DFT results

When La2Se3 (I-43d) is measured, the band gap is 2.3 eV. At the DFT-HSE06 level, lanthanum sesquiselenide (La2Se3) (space group Fddd) shows a theoretical band gap of 2.6 eV.